Simulation summary

- ZrNb3C4(01-18) [R-3m, no. 166]: r2SCAN (remark: on (01−18), next to C and Zr) barrier to splitting adsorbed H2 in r2SCAN 0.63 eV, barrier to splitting gaseous H2 in r2SCAN 0.47 eV, energy of H2's fragments side by side in r2SCAN 0.27 eV, transition-state energy for splitting H2 in r2SCAN 0.47 eV